Simulation summary

[DFT (PBE)] orthorhombic MnCoP in Pnma: DOS within ~0.4 eV of EF = 0.514 states/eV per atom, electron spin polarization in an energy window around EF = -15.88 %, maximum local spin moment = 2.561 Bohr magnetons
[PBE+D3(BJ)] trigonal ZrMo2O8 in P-3m1, 2D form, number of layers: 1: formation energy = -2.33 eV atom⁻¹
[DFT (PBEsol)] Hf2ZrS6, 2D form: lattice parameter a = 6.250 Å, vertical height h between the lowest and highest atoms = 2.899 Å
[LAK] CsInO2 in P63/mmc, (11-20) surface, 5.1 Å film: IP = 3.99 eV
[vdW-DF-C09] RbBr, (001)-oriented film, ~10 Å thick, outermost Rb replaced by Ag: E_vac − E_CBM = 5.11 eV
[WC] rhombohedral VFeBr6 in R3, 2D form, number of layers: 1 (remark: not the ground state): WF = 5.65 eV
[DFT-LDA] cubic Al(111) slab in Fm-3m, 14.0 Å thick: DOS within ~0.2 eV of EF = 0.466 states/eV per atom
[r²SCAN+D3(BJ)] monoclinic ordered In0.5Ga0.5Se0.5Te0.5 in Cm: theoretical bandgap energy = 0.44 eV